First-principles data

crystal  case  theory  zero-point energy [eV]
gaseous In(MeCp)Me  name: methyl(methylcyclopentadienyl)indium  ωB97X-D3(BJ)  3.967